With rev-vdW-DF2, we obtain for SiClI2/TiSi(210) (Si termination, lattice parameters b < c < a) (remark: this method missed its lab check; some starts fell apart, so it may be short-lived) a formation energy ΔE_f with respect to gaseous HCl, SiH4, HI and H2 of -4.32 eV.

Calculations on the gas-phase ion-pair formation e⁻ + GeCl2(C2H4) → GeCl(C2H4)⁺ + Cl⁻ + e⁻ with CCSD(T)//ωB97X-D3(BJ) (remark: not checked against measurements) yield a thermochemical threshold E_th(0 K) of 7.19 eV.

Calculations on Fe on Si's site in alpha-quartz SiO2 (P3221) (charge -2, spin 2, about C2 symmetry, nucleus: O with 1 Si at 1.56 Å and 1 Fe at 1.95 Å, 1.95 Å from the atom with the most spin, mean of 2 alike) with PBEsol on HSE06 geometries yield an isotropic hyperfine interaction with the oxygen-17 nucleus of -9.25 MHz, an axial component of the ¹⁷O hyperfine tensor, (A∥ − A_iso)/2 of -1.50 MHz, a ¹⁷O C_Q of -2.43 MHz and a site spin magnetisation (Voronoi-cell integration) of 0.092 electrons.

With HSE06-D3(BJ)//r2SCAN+rVV10, we obtain for an inhibitor layer of hexanethiol (bound by HexSH + OH* → C6H13S* + H2O) on non-crystalline HfO2 with 6.7 surface OH groups per square nanometer (supercell area of 1.19 nm²) (remark: r2SCAN+rVV10 missed its lab check on layers' densities and losses; one patch of a glass that a learned potential made) a ΔE per molecule added, θ = 0 → 0.8 nm⁻² of -0.76 eV, a ΔE per molecule added, θ = 0.8 → 1.7 nm⁻² of -0.61 eV, a ΔE per molecule added, θ = 1.7 → 2.5 nm⁻² of -0.07 eV and a ΔE per molecule added, θ = 2.5 → 3.3 nm⁻² of -0.25 eV.

With r2SCAN+rVV10//rev-vdW-DF2, we obtain for CH3C(CH2)CH3(ads) on Mo(111) (remark: the same calculation in rev-vdW-DF2 missed its lab check) an adsorption energy ΔE_ads (exothermic negative) of -1.63 eV and a reaction energy of formation from gaseous CH4 and gaseous H2 of 2.07 eV.

With transition-state theory on rev-vdW-DF2//r2SCAN+rVV10, we obtain for tricarbonyl(1,3-cyclohexadiene)ruthenium adsorbed on a full inhibitor layer of butanal (bound by butanal → C4H7O* + ½ H2; 3.8 per nm²) on clean Ru(0001) (1.57 nm² supercell, gas pressure 10 Pa) (remark: not checked against measurements; with estimated vibrations) a lg θ_eq for molecular adsorption at 250 °C, with no reactions considered of -9.0.

Calculations on loss of O⁻ from gaseous NbOBr3⁻ to give NbBr3 with ωB97M-V//ωB97X-D3(BJ) (remark: not checked against measurements; unsure, as CCSD(T) disagrees) yield an energy of dissociation at 0 K of 8.35 eV.

With transition-state theory on CCSD(T)//PBE0-D3(BJ), we obtain for the gas-phase reaction P(NEt2)3 → P(NHEt)(NEt2)2 + C2H4 (remark: not checked against measurements) a log10(k∞/s⁻¹) at 200 °C of -18.4, a log10(k∞/s⁻¹) at 300 °C of -12.8 and a log10(k∞/s⁻¹) at 400 °C of -8.9.